We ran HSE06 on BaF$_{2}$MoO$_{3}$ (space group P$\bar{1}$) and found that its magnetic moment per atom is 0.00 μB/atom.
When BiCu3Fe4O12 (space group Im-3) is calculated with r2SCAN+U, the volumetric mass density is 6.66 g/cm3 and the ΔE vs. competing phases is 18 meV atom⁻¹.